Computed values

bare W(110) surface, surface W atom (bonded to 10 W, and to C and Zn of the adsorbate; 0.2 Å above the adsorbate-free surface's top heavy atom) beside intact adsorbed ZnEt2, coverage 0.88 per nm² | PBEsol ΔSCF on r²SCAN+rVV10 geometries (remark: its lab check passed, but had no case like this; at best metastable, as a reacted form is lower) | binding energy of the W 4f7/2 photoemission line (zero at the Fermi level, calibrated using one measured line): 31.21 eV | binding energy offset of the tungsten 4f7/2 photoemission peak from the substrate's own peak: -0.19 eV